r2SCAN gives Si substituting for C in Nb3Mo3CN5 (P3m1) (1 in 4) a substitutional energy of 4.08 eV.
vdW-DF3-opt2 predicts that Cd substituting for Ta in hexagonal tantalum diboride (1/24 substitution) (remark: doubtful: it includes the strain energy of another functional's geometry) has a substitutional energy of 4.48 eV.
r2SCAN gives Cs substituting for Ra in monoclinic RaAs3 (#12) (1/8 substitution) a substitutional energy of 1.49 eV.
LAK predicts that In substituting for Ge in orthorhombic Ag2GeS3 (#36) (1/6 substitution) (remark: doubtful: it includes the strain energy of another functional's geometry) has a substitutional energy of -0.22 eV.
PET-OMat-S (machine-learned potential) predicts that Ga substituting for Zn in monoclinic Ca5ZnO6 (#12) (1/4 substitution) has a substitutional energy of 0.18 eV.
r2SCAN+SOC predicts that Hf substituting for Sc (6-fold site) in rhombohedral Sc8C3NS3 (#166) (1/16 substitution) (remark: doubtful: it includes the strain energy of another functional's geometry) has a substitutional energy of 0.05 eV.
WC predicts that Hg substituting for Cd (next to 4 Te) in Mg2Cd2SeTe3 (R3m) (1 in 8) (remark: doubtful: it includes the strain energy of another functional's geometry) has a substitutional energy of 0.35 eV.
r2SCAN gives S substituting for O (6-fold site) in Cs2CaCd2O4 (C2/m) (1 in 12) a substitutional energy of 1.11 eV.
HSE06 gives Zn substituting for Au in tetragonal Pd2AuIn (#123) (1/8 substitution) a substitutional energy of -0.42 eV.
PBEsol gives As substituting for S in MnHgC4N4S4 (I-4) (1 in 8) a substitutional energy of 1.69 eV.
r2SCAN+rVV10 predicts that Sc substituting for La in LiLa2FeO6 (R-3) (1 in 8) (remark: not the ground state) has a substitutional energy of 1.65 eV.
HSE06 gives In substituting for Tl in rhombohedral Y3Tl (#166) (doped at 1 in 9, biaxially strained by +0.75% in the (111) plane) a substitutional energy of -0.36 eV.
r2SCAN predicts that Mn substituting for Ru in cubic VRu2Ga (#225) (1/16 substitution) has a substitutional energy of 0.98 eV.
PBEsol predicts that Te substituting for Se (site 1 of 3) in Cu3SbSe4 (Pmn21) (1 in 16) has a substitutional energy of 0.37 eV.
r2SCAN+D3(BJ) gives Sn substituting for Nb (site 1 of 3) in 4Ha-niobium diselenide (1/16 substitution) (remark: doubtful: the cells may differ in a second way, such as a distortion that only some of them made, so their differences needn't come from the stated change) a substitutional energy of 3.51 eV.
PBEsol gives Si substituting for C (site 1 of 3) in Hf5TiC3N3 (P3m1) (1 in 9) a substitutional energy of 2.68 eV.